formula, symmetry, system, functional, net magnetic moment [μB per atom]
O₄TiV, Cmmm, "(010) slab, 12.9 Å thick", DFT-LDA, 0.17
dicobalt boride (Co₂B), I4/mcm, "(101) slab, 6.4 Å thick", DFT-LDA, 0.63
CoCuO₄, Cmmm, -, DFT (PBEsol), 0.32
Ba₂Ca₂O₈RuTi, Amm2, -, r2SCAN meta-GGA, 0.14
Co, -, "(0001) film, about 14 Å thick", DFT (PBE), 1.67
gadolinium nitride (GdN), -, "(001)-oriented film, ca. 12 Å thick", DFT (PBE), 3.50
CoCu, P6̄m2, "(112̄0) slab, 12.3 Å thick", DFT (PBE), 0.81
Co₃Ta, -, "(0001)-oriented film, ca. 10 Å thick", DFT (PBEsol), 0.53